Computed values

[PBEsol on HSE06 geometries] wurtzite GaN in P63mc, F on N's site next to a vacancy of Ga, charge 0, spin 1/2, about C1 symmetry, nucleus: N with 3 Ga at 1.92 to 1.93 Å, with the most spin: a_iso(¹⁴N) = 23.3 MHz, ¹⁴N dipolar HFCC A_dip (A∥ = A_iso + 2A_dip) = 27.7 MHz, ¹⁴N nuclear quadrupole coupling constant = 2.18 MHz, integrated spin magnetization in the atom's Voronoi volume = 0.611 electrons
[HSE06] beta-Si3N4, vacant Si site paired with Ge incorporated on the Si sublattice (Vac(Si)–Ge(Si)), charge -1, spin 1/2, about C1 symmetry, nucleus: N with 2 Si at 1.69 Å, with the most spin: a_iso(¹⁴N) = 32.9 MHz, ¹⁴N dipolar HFCC A_dip (A∥ = A_iso + 2A_dip) = 36.8 MHz, ¹⁴N nuclear quadrupole coupling constant = 5.47 MHz, EFG asymmetry (V_xx − V_yy)/V_zz = 0.61, integrated spin magnetization in the atom's Voronoi volume = 0.795 electrons, spin-up minus spin-down s occupation in the atom's PAW sphere = 0.022 electrons
[r²SCAN on HSE06 geometries] Si2N2O in Cmc21, H interstitial (H(i)), charge 0, spin 1/2, about Cs symmetry, nucleus: N with 3 Si at 1.72 to 1.73 Å, 2.55 Å from the atom with the most spin, mean of 2 alike (remark: this charge is never the stable one; in a test radical the isotropic part was over 25% off the all-electron value): a_iso(¹⁴N) = 7.32 MHz, ¹⁴N dipolar HFCC A_dip (A∥ = A_iso + 2A_dip) = 2.25 MHz
[r²SCAN on HSE06 geometries] AlN, vacant Al site paired with O incorporated on the N sublattice (Vac(Al)–O(N)), charge -1, spin 1/2, about C1 symmetry, nucleus: N with 4 Al at 1.88 to 1.90 Å, 2.9 Å from the atom with the most spin (remark: in a test radical the isotropic part was over 25% off the all-electron value): a_iso(¹⁴N) = 3.67 MHz, ¹⁴N dipolar HFCC A_dip (A∥ = A_iso + 2A_dip) = 1.81 MHz